DFT results

r2SCAN+rVV10 predicts that amorphous Si62Ca38 oxynitride with 9% N (remark: a learned potential made the glass) has a mass density of 2.784 g cm⁻³, a Young's modulus of elasticity of 81.251 GPa, a mean coordination of the cations of 4.811, an average bond length of 2.013 Å and a formation energy of -2.956 eV per atom.
a learned potential gives amorphous Si58Y30Sc12 oxynitride with 5% N a mass density of 3.424 g cm⁻³, a number density of 74.394 atoms/nm³ and an average cation CN of 4.991.
a learned potential gives amorphous gallium-antimony-sulfur (15 at.% Ga, 17 at.% Sb and 68 at.% S) a mass density of 3.455 g cm⁻³ and a number density of 39.289 atoms/nm³.
r2SCAN+rVV10 gives a-La-Hf-O (cation ratio La:Hf = 58:42) (remark: a learned potential made the glass) a mass density of 7.415 g cm⁻³, a Young's modulus of elasticity of 96.160 GPa, a mean coordination of the cations of 6.507, an average bond length of 2.339 Å and a formation energy of -3.744 eV per atom.
r2SCAN+rVV10 gives amorphous Hf70Sc18Al12 oxynitride with 50% N (remark: a learned potential made the glass) a mass density of 8.45 g cm⁻³.
r2SCAN+rVV10 predicts that amorphous Ge14As8Te78 (remark: a learned potential made the glass) has a mass density of 5.44 g cm⁻³.
r2SCAN predicts that iron-nickel-boron amorphous alloy (77 at.% Fe, 9 at.% Ni and 14 at.% B) (remark: a learned potential made the glass) has a mass density of 7.551 g cm⁻³, a mean coordination number ⟨r⟩ of 12.365, an average bond length of 2.502 Å and a formation energy of 0.053 eV per atom.
r2SCAN gives amorphous Co85B15 (remark: a learned potential made the glass) a mass density of 8.53 g cm⁻³.
r2SCAN gives tantalum-copper-iridium-platinum amorphous alloy (62 at.% Ta, 23 at.% Cu, 8 at.% Ir and 7 at.% Pt) (remark: a learned potential made the glass; some cells are partly ordered) a mass density of 15.7 g cm⁻³.
r2SCAN+rVV10 predicts that amorphous Al75La18Hf7 oxide (remark: a learned potential made the glass) has a mass density of 4.47 g cm⁻³.
r2SCAN+rVV10 gives a-Hf17Al12.2Y5.9La4.3O46N14.5 (remark: a learned potential made the glass) a mass density of 6.860 g cm⁻³, a Young's modulus of elasticity of 123.132 GPa, a mean coordination of the cations of 5.502, an average bond length of 2.134 Å and a formation energy of -3.077 eV per atom.
r2SCAN+rVV10 gives a-In-Sn-Al-O (cation ratio In:Sn:Al = 53:32:15) (remark: a learned potential made the glass) a mass density of 6.360 g cm⁻³, a Young's modulus of elasticity of 118.857 GPa, a mean coordination of the cations of 5.584, an average bond length of 2.083 Å and a formation energy of -1.979 eV per atom.
r2SCAN+rVV10 gives a-ITO (In:Sn = 86:14) (remark: a learned potential made the glass) a mass density of 6.897 g cm⁻³, a Young's modulus of elasticity of 112.385 GPa, a mean coordination of the cations of 5.776, an average bond length of 2.156 Å and a formation energy of -1.782 eV per atom.
r2SCAN gives iron-cobalt-boron amorphous alloy (70 at.% Fe, 18 at.% Co and 12 at.% B) (remark: a learned potential made the glass) a mass density of 7.68 g cm⁻³.
r2SCAN+rVV10 predicts that amorphous germanium-antimony-tellurium-selenium (17 at.% Ge, 51 at.% Sb, 6 at.% Te and 26 at.% Se) (remark: a learned potential made the glass) has a mass density of 5.65 g cm⁻³.
r2SCAN+rVV10 predicts that a-Al38.5Zr2.5O52N7.1 (remark: a learned potential made the glass) has a mass density of 3.33 g cm⁻³.
r2SCAN+rVV10 gives a-ITZO (In:Zn:Sn = 44:39:17) (remark: a learned potential made the glass) a mass density of 6.416 g cm⁻³, a Young's modulus of elasticity of 107.719 GPa, a mean coordination of the cations of 5.122, an average bond length of 2.089 Å and a formation energy of -1.705 eV per atom.
r2SCAN+rVV10 gives a-Hf33.1Lu6.3O30.3N30.3 (remark: a learned potential made the glass) a mass density of 10.2 g cm⁻³.
a learned potential gives amorphous Si69Al24Sc7 oxynitride with 33% N a mass density of 2.750 g cm⁻³, a number density of 80.288 atoms/nm³ and an average cation CN of 4.157.
a learned potential predicts that a-Si29.5Sc7.4O49.2N13.9 has a mass density of 2.665 g cm⁻³, a number density of 74.905 atoms/nm³ and an average cation CN of 4.273.
r2SCAN+rVV10 predicts that a-Zr-Hf-Al-O (cation ratio Zr:Hf:Al = 60:25:15) (remark: a learned potential made the glass) has a mass density of 6.26 g cm⁻³.
r2SCAN+rVV10 gives amorphous indium-germanium-arsenic-tellurium (8 at.% In, 9 at.% Ge, 10 at.% As and 73 at.% Te) (remark: a learned potential made the glass) a mass density of 5.55 g cm⁻³.
r2SCAN+rVV10 predicts that amorphous La46Hf40Sc14 oxide (remark: a learned potential made the glass) has a mass density of 7.197 g cm⁻³, a Young's modulus of elasticity of 105.564 GPa, a mean coordination of the cations of 6.518, an average bond length of 2.298 Å and a formation energy of -3.761 eV per atom.
r2SCAN+rVV10 predicts that a-Zn-In-Sn-W-O (cation ratio Zn:In:Sn:W = 41:28:24:7) (remark: a learned potential made the glass) has a mass density of 6.40 g cm⁻³.